Simulation summary

Crystal & Functional & d(O_ads–Rh_surf), shortest [Å] & d(C_ads–Rh_surf), shortest [Å] & Maximum O-C bond length within the adsorbate [Å] & max. C-C bond length (adsorbate) [Å] & Maximum C-F bond length within the adsorbate [Å] \\
\hline
CF$_3$C(O)$_2$CHC(CF$_3$)O on the (100) surface of rhodium & rev-vdW-DF2 & 1.99 & 2.08 & 1.44 & 1.57 & 1.35 \\